First-principles data

DFT-r2SCAN gives NiOsS<sub>4</sub> (space group P2<sub>1</sub>/c, #14) a net magnetic moment of 0.00 μB per atom.
r²SCAN+U+rVV10 gives WCl<sub>3</sub> (space group Pm-3m, #221) a net magnetic moment of 0.00 μB per atom.
DFT-r2SCAN gives Bi<sub>2</sub>Cu<sub>4</sub>S<sub>5</sub> (space group R-3m, #166) a net magnetic moment of 0.00 μB per atom.
r²SCAN+U predicts that NaNi2O4 (space group P21/m) (remark: the magnetic order is undecided) has a net magnetic moment of 0.14 μB per atom.
DFT-r2SCAN gives K<sub>2</sub>AgF<sub>5</sub> (space group P4/mmm, #123) a net magnetic moment of 0.00 μB per atom.
DFT-r2SCAN gives Lu<sub>3</sub>O<sub>4</sub>Cl (space group P4/mmm, #123) a net magnetic moment of 0.00 μB per atom.
DFT-r2SCAN gives CoPd4Be5 (space group P4/mmm) a net magnetic moment of 0.00 μB per atom.
DFT-r2SCAN gives Cs<sub>2</sub>RbLiS<sub>2</sub> (space group P2<sub>1</sub>/m, #11) a net magnetic moment of 0.00 μB per atom.
DFT-r2SCAN predicts that LaMnO<sub>3</sub> (space group Pm-3m, #221) has a net magnetic moment of 0.80 μB per atom.
DFT-r2SCAN gives Li<sub>2</sub>Tl (space group R-3m, #166) a net magnetic moment of 0.00 μB per atom.
r²SCAN+rVV10 gives CsBaCl<sub>3</sub> (space group Imma, #74) a net magnetic moment of 0.00 μB per atom.
r²SCAN+rVV10 predicts that Cs<sub>2</sub>TlBiCl<sub>6</sub> (space group P2<sub>1</sub>/c, #14) has a net magnetic moment of 0.00 μB per atom.
DFT-HSE06 predicts that double perovskite Sr<sub>2</sub>InSbO<sub>6</sub> has a net magnetic moment of 0.00 μB per atom.
DFT-PBE gives ArCrI<sub>3</sub> (space group P6<sub>3</sub>/mmc, #194) a net magnetic moment of 0.00 μB per atom.
DFT-r2SCAN predicts that Na<sub>3</sub>Ga<sub>5</sub>O<sub>9</sub> (space group C2, #5) has a net magnetic moment of 0.00 μB per atom.
DFT-r2SCAN gives CaAl4 (space group I4/mmm) a net magnetic moment of 0.00 μB per atom.
DFT-PBE gives FeSi<sub>4</sub>P<sub>4</sub> (space group P1, #1) a net magnetic moment of 0.00 μB per atom.
r²SCAN+rVV10 gives Cs<sub>2</sub>NiI<sub>4</sub> (space group I4/mmm, #139) a net magnetic moment of 0.00 μB per atom.
r²SCAN+rVV10 predicts that RbAgCu2I4 (space group P2) has a net magnetic moment of 0.00 μB per atom.
DFT-r2SCAN gives Ca<sub>4</sub>Au<sub>3</sub>In (space group Im-3m, #229) a net magnetic moment of 0.00 μB per atom.
DFT-r2SCAN gives LaLuSe<sub>3</sub> (space group Cmcm, #63) a net magnetic moment of 0.00 μB per atom.
DFT-PBE predicts that MgMn<sub>3</sub>C (space group Pm-3m, #221) has a net magnetic moment of 1.39 μB per atom.
r²SCAN+D3 predicts that P2NHBr6 (space group P1) has a net magnetic moment of 0.00 μB per atom.
r²SCAN+U+rVV10 predicts that V<sub>8</sub>O<sub>7</sub>F<sub>2</sub> (space group R-3m, #166) has a net magnetic moment of 1.41 μB per atom.
DFT-r2SCAN predicts that YRh<sub>2</sub>B (space group P6<sub>2</sub>22, #180) has a net magnetic moment of 0.00 μB per atom.
DFT-PBE predicts that Tb<sub>3</sub>Ni<sub>3</sub>Ga<sub>2</sub> (space group Cmcm, #63) (remark: 4f moments left out) has a net magnetic moment of 0.00 μB per atom.
r²SCAN+rVV10 predicts that CsSnCl3 (space group R3m) has a net magnetic moment of 0.00 μB per atom.
DFT-PBEsol gives Cu3Ti3S8 (space group R-3m) a net magnetic moment of 0.00 μB per atom.
DFT-r2SCAN gives Sr<sub>2</sub>NiIrO<sub>6</sub> (space group R-3, #148) a net magnetic moment of 0.00 μB per atom.
DFT-r2SCAN predicts that Cu<sub>2</sub>RhO<sub>3</sub> (space group C2/m, #12) (remark: the magnetic order is undecided) has a net magnetic moment of 0.17 μB per atom.
r²SCAN+U gives BaMnSi<sub>2</sub>O<sub>6</sub> (space group I4/m, #87) a net magnetic moment of 0.00 μB per atom.
r²SCAN+rVV10 gives BiBO<sub>3</sub> (space group P2<sub>1</sub>/c, #14) a net magnetic moment of 0.00 μB per atom.